NiFe₄ (I4/m) by DFT-r2SCAN => shear modulus μ 75 GPa, E 198 GPa
Fe17O18 (P-1) by r²SCAN+U => formation energy per atom -1.45 eV atom⁻¹
MoCoP (Pnma) by DFT-r2SCAN => shear modulus μ 131 GPa, E 339 GPa
Mn₂Mg₁₁O₁₃ (Immm) by r²SCAN+U => magnetic moment 0.00 Bohr magnetons per atom
ZnFe₉Ge₂ (I4/mmm) by DFT-r2SCAN => formation energy per atom -0.01 eV atom⁻¹
Bi₇In₈Sb (F4̄3m) by r²SCAN+rVV10 => ρ 6.94 g/cc, signed distance to the hull of all other phases (positive above) 2 meV/atom, energy of cohesion 2.67 eV atom⁻¹, electronic density of states at the Fermi level N(E_F) 0.02 per eV per atom
Ga₂SiSe (I4̄2d) by TASK => calculated TASK lowest direct band gap minus fundamental band gap 0.34 eV
Nb₂CoCa₃O₉ (P2₁/c) by the RPA on the spins' coupling (on r²SCAN+U's orbitals) (remark: too small to rank the orders) => energy of antiparallel relative to parallel spins in the random phase approximation -1 meV per magnetic atom
Sn₃Rh₂Li₃ (Pn3̄m) by DFT-r2SCAN => cell volume per atom 16.4 Å³/atom
Ni₁₇Zr₂ (R3̄m) by DFT-r2SCAN => calculated energy band gap 0.00 eV
K₃OCl (Pnma) by diffusion Monte Carlo on cohesion (with LDA's fixed nodes) => atomisation energy per atom calculated with diffusion QMC 2.91 eV atom⁻¹
V₄InTe₈ (F4̄3m) by r²SCAN+rVV10 => formation energy per atom -0.52 eV atom⁻¹
Ga₃PdY₄ (Pmm2) by the RPA on formation and cohesion (on r²SCAN's orbitals) => RPA cohesive energy 4.35 eV atom⁻¹, compound formation energy from RPA total energies -0.74 eV atom⁻¹
SrAl2S4 (Cccm) by DFT-HSE06 => calculated minimum direct band gap 5.02 eV
eta-Co₃Mo₃C, (100)-oriented surface by DFT-r2SCAN => workfunction 3.89 eV
Ga2Al4O9 (C2/m) by DFT-r2SCAN => magnetic moment 0.00 Bohr magnetons per atom
PtTiSi (Pnma), (210)-oriented surface by DFT-r2SCAN => γ_surf 1.89 J/m^2
Ba2MnTe3 (Pnma) by DFT-HSE06 => calculated minimum direct band gap 2.09 eV
Mn₂CuS₄ (Fd3̄m) by DFT-r2SCAN => cell volume per atom 17.3 Å³/atom
lithium strontium orthosilicate (Li₂SrSiO₄) (I4̄2m) by DFT-r2SCAN => formation energy per atom -2.89 eV atom⁻¹
VBO4 (I-4) by r²SCAN+rVV10 => magnetic moment 0.00 Bohr magnetons per atom
CrVC (P2₁2₁2) by DFT-r2SCAN => cell volume per atom 10.2 Å³/atom
SnPtZr (F4̄3m) by the RPA on a second structure type (on r²SCAN's orbitals) => RPA relative energy of the ZrBeSi-type structure 248 meV/atom, absolute value of ΔE_RPA relative to the ZrBeSi structure type 248 meV/atom
CaMgF4 (P2/c) by DFT-r2SCAN => cell volume per atom 12.3 Å³/atom